Formula	Space group	Functional	Result
VSrBaO4	P4/nmm	r2SCAN+U	density 5.64 g/cm3; energy relative to competing phases 20 meV/atom
CuNa4F5	R-3m	r2SCAN+rVV10	formation energy -2.63 eV per atom